Formula & Space group & System & Theory & Remark & Result & measured \\
\hline
TiGa₅Sc₃ZnO₁₅ & #12 & - & an optimally tuned hybrid with spin-orbit coupling & - & computed bandgap 5.51 eV & - \\
ZrPt₅Al intermetallic & #12 & - & PBEsol & - & incompressibility 234 GPa & - \\
Al2GeSiTe2 & P-3m1 & - & r2SCAN+D4 & - & cell volume per atom 27.8 Å³ per atom & - \\
B8 MgTe & - & - & evGW0 & - & computed bandgap 2.15 eV & MgTe (phase not stated): band gap 3.49 eV \\
Pd₃AsS₅ & #19 & - & r2SCAN & - & calculated density 5.51 g/cm³; ΔE vs. competing phases 43 meV/atom; cohesive energy 3.65 eV atom⁻¹; DOS(EF) 0.23 per eV per atom & - \\
VNi₇La₁₆O₂₄F₁₆ & #2 & - & r2SCAN+U & the magnetic order is undecided & maximum atomic magnetic moment μ_max 2.20 Bohr magnetons; μ0M 0.07 T; energy by which FM order is favored over the best competing order -51 meV per magnetic atom & - \\
RbSbS₃ & #57 & - & r2SCAN+rVV10 & - & formation energy -0.60 eV atom⁻¹ & - \\
Ni₂CuSi (nickel copper silicide) & #123 & - & r2SCAN & - & total magnetic moment per atom 0.00 μ_B/atom & - \\
Mg7In2 & P-31m & - & r2SCAN & - & total magnetic moment per atom 0.00 μ_B/atom & - \\
Ba₂Y₂C₅N₁₀ & #12 & - & PBEsol & - & formation energy -0.81 eV atom⁻¹ & - \\
Sc₂NiGa intermetallic & #225 & (2 1 1) surface & r2SCAN & - & E_surf 1.55 J/m2 & - \\
Ba₄InO (barium indium oxide) & #63 & (0 1 0) surface & RPBE & - & DFT-RPBE adsorption energy Ead of molecularly adsorbed N₂ -0.73 eV & - \\
Ti₄Fe₃Cd₂ intermetallic & #139 & - & r2SCAN & - & cell volume per atom 15.5 Å³ per atom & - \\
CaSb₂O₄ & #12 & - & r2SCAN & - & cell volume per atom 17.3 Å³ per atom & - \\
Sr3Cd2As2Se2 & R-3m & - & G0W0 with spin-orbit coupling & - & computed bandgap 1.64 eV & - \\
Sn₁₆Zn₁₅PdAs₈P₂₄ & #1 & - & r2SCANh & the magnetic order is undecided & maximum atomic magnetic moment μ_max 0.52 Bohr magnetons; μ0M 0.02 T & - \\
Na₁₆Hg₃Te₈ (sodium mercury telluride) & #139 & - & G0W0 with spin-orbit coupling & - & computed bandgap 1.81 eV & - \\
ZrAcO₂N & #62 & - & a fit to the RPA's screening (on r2SCAN's bands) & - & range-separation parameter of the model dielectric function 1.43 Å⁻¹ & - \\
CaO₃ (calcium oxide) & #113 & - & r2SCAN+rVV10 & - & incompressibility 98 GPa & - \\
WTa₃In₃KO₁₂ & #166 & - & r2SCAN & - & calculated density 7.35 g/cm³; ΔE vs. competing phases 75 meV/atom; cohesive energy 6.10 eV atom⁻¹; DOS(EF) 0.15 per eV per atom & - \\
BaMo₂S₃ (barium molybdenum sulfide) & #2 & - & r2SCAN & - & cell volume per atom 26.5 Å³ per atom & - \\
LiCu₄Ge (lithium copper germanide) & #216 & - & PBEsol & - & total magnetic moment per atom 0.00 μ_B/atom & - \\
BeSiB₂N₄ & #82 & Fᵢ & the study of a defect (r2SCAN, against HSE06's band edges) & - & defect formation enthalpy at mid-gap EF under the growth conditions most favourable to the defect 8.56 eV; fluorine interstitial defect formation energy relative to the pure element, with the Fermi level at midgap 4.27 eV & - \\
Y₂Cu₈InSn intermetallic & #115 & (0 0 1) surface & r2SCAN & - & E_surf 1.30 J/m2 & - \\
Co2Ir3 & P63/mmc & - & r2SCAN & - & total magnetic moment per atom 0.00 μ_B/atom & - \\
CrBO3 & R-3c & - & r2SCAN & - & calculated density 4.26 g/cm³; cohesive energy 6.16 eV atom⁻¹ & - \\
MgPt3O6 & Cmmm & - & r2SCAN & - & computed bandgap 0.54 eV & - \\
Ni4GeSi & Pmn21 & - & r2SCAN & - & shear elastic modulus 59 GPa; Young's modulus 160 GPa & - \\
Ga₂Be₄MgSi₂N₈ & #13 & - & r2SCAN & - & incompressibility 156 GPa & - \\
HfNb₃Se₂ (hafnium niobium selenide) & #8 & (0 0 1) surface & r2SCAN & - & E_surf 0.52 J/m2 & - \\
PdHf15O32 & P1 & (1-31) surface & r2SCAN & may be polar & E_surf 1.46 J/m2 & - \\
K2BeSiS4 & P2/c & - & HSE06 & - & computed smallest valence-to-conduction band separation at the same k-point 4.38 eV & - \\